First-principles data

PBE0-D3(BJ) gives the gas-phase reaction BFCl2 → BCl2 + F a r(B-F), leaving ligand, reactant geometry of 1.310 Å, a total WMBO to the leaving ligand of 0.99, a relaxed force constant of the cleaved bond, before cleavage of 697 N/m, a q_Bader(LG), reactant (LG = leaving group) of -0.83 e and a vertical bond dissociation energy, electronic energy only of 681 kJ mol⁻¹.